First-principles data

formula, case, functional, remark, result
gas-phase dissociation SnCl3(SMe) → SnCl3 + SMe, -, ωB97M-V//ωB97X-D3(BJ), not checked against measurements, bond dissociation energy D_0 2.73 eV
amorphous indium gallium zinc oxide with an atomic ratio of In:Ga:Zn = 2:1:1, "In atom (bonded to 5 O at 2.09 to 2.20 Å), defect-free, quenched sample 5", r2SCAN, "such values missed their lab check, which had only other elements; a learned potential made the glass", indium-115 quadrupolar coupling C_Q 158 MHz; quadrupolar asymmetry 0.83
Co(CO)3(NO)* → Co(CO)2(NO)* + CO* on Si-terminated CoSi2(111), -, harmonic transition-state theory on RPBE//rev-vdW-DF2, the saddle is mainly another motion than the bond's breaking; a reactant or product has no intact minimum, log10 of the reactive sticking coefficient at 300 °C -14.8
the reaction CH3NCH2* → CH2NCH2* + H* on Al/Co-terminated CoAl(110), -, optB88-vdW//rev-vdW-DF2, not checked against measurements, reaction energy with each species adsorbed separately -0.06 eV
hydroxylated alpha-phase Al2O3 (0001) with 15.3 × 10¹⁴ bridging OH groups per cm², "F atom (in F5Mo; bonded to Mo) of the adsorbed product of the step O-H* + MoF6 → O-MoF5* + HF, coverage 0.73 per nm²", PBEsol ΔSCF on r2SCAN+rVV10 geometries, "not checked against measurements; the product may have lower forms; less sure, as electrons probably drifted into a level that the hole pulls down; a charge-transfer final state, so the main line may lie higher", F 1s CLS vs. Mo-bonded F in gas-phase MoF6 -4.44 eV
clean Cu(111), "(cyclopentadienyl)tris(dimethylamido)hafnium adsorbed on a full inhibitor layer of butylphosphonic acid (bound by BuPO3H2 → PC4H10O3* + ½ H2; 5.4 per nm²), less one molecule per cell,, 1.48 nm² cell, gas at 10 Pa", transition-state theory on rev-vdW-DF2//r2SCAN+rVV10, not checked against measurements; the reference layer relaxed to a lower form; with estimated vibrations, "lg θeq for molecular adsorption at 250 °C, with no reactions considered -11.4"
Hf0.5Zr0.5O2 with the monoclinic P21/c structure and dual cation substitution by Gd (3.12%) and Ta (3.12%), "stress-free, one quasi-random Hf15Zr15GdTaO64 cell", r2SCAN+rVV10, -, mean Bader net atomic charge on gadolinium 2.19 e; mean Bader net atomic charge on hafnium 2.72 e; mean Bader net atomic charge on zirconium 2.68 e; mean Bader net atomic charge on tantalum 3.04 e; mean Bader net atomic charge on oxygen -1.35 e
Ag cluster with 4 atoms on Al(111), lowest heaped or upright form, r2SCAN+rVV10, -, "shortest Ag-Ag bond length in the cluster 2.73 Å; d_min to surface Al 2.59 Å; total Hirshfeld spin moment of the cluster 0.0 μ_B; E_adh (vs. isolated cluster at its as-adsorbed geometry, positive if bound) 6.12 eV"
"Zn and Si co-doped wurtzite AlN (8.33% and 8.33% of cation sites, respectively)", "(0001) film at -3% biaxial strain, one quasi-random Al40Zn4Si4N48 cell, single domain", LDA, the same calculation in r2SCAN+rVV10 missed its lab check, "d33,f along the film normal 2.27 pm/V"
the gas-phase dissociative ionization e⁻ + MoCp2Cl → MoCpCl + Cp⁺ + 2 e⁻, -, B2GP-PLYP-D3(BJ)//ωB97X-D3(BJ), not checked against measurements, thermochemical threshold at 0 K 12.03 eV
gaseous Nb(NtBu)H2⁻, "triplet, anion of: (tert-butylimido)dihydridoniobium", ωB97M-V//ωB97X-D3(BJ), "the singlet is spin-contaminated, so the true gap is probably about twice this", ΔE_elec(singlet − triplet) 0.22 eV
polar o-phase (Pca21) HfO2 (011) film with 8 layers of metal ions and vacuum on both sides, "polar axis c, with 1 × (F⁻ added on the positive face and H⁺ added on the negative face) per 37 Å² cell", r2SCAN+rVV10, not checked against measurements, "cation interlayer relaxation Δd_7,8 vs. bulk (counted from the P+ surface) -9.8 %"
gaseous Nb(NtBu)F, name: (tert-butylimido)fluoroniobium, PBE0-D3(BJ)//ωB97X-D3(BJ), not checked against measurements; a ground state's spin is unsure, EA_ad 1.22 eV; E(neutral) − E(anion) at the anion's equilibrium geometry 1.56 eV
gas-phase dissociation Ta(NtBu)(NH2) → Ta(NtBu) + NH2, -, B2GP-PLYP-D3(BJ)//ωB97X-D3(BJ), not checked against measurements; spin-contaminated, bond dissociation energy D_0 4.02 eV
the gas-phase dissociative ionization e⁻ + GaCl2(StBu) → GaCl(StBu) + Cl⁺ + 2 e⁻, -, PBE0-D3(BJ)//ωB97X-D3(BJ), not checked against measurements, thermochemical threshold at 0 K 17.12 eV
gas-phase ion-pair formation e⁻ + Ti(NMe2)2(OH) → Ti(NMe2)(OH)⁺ + NMe2⁻ + e⁻, -, r2SCAN-D4//ωB97X-D3(BJ), not checked against measurements, thermochemical threshold at 0 K 9.20 eV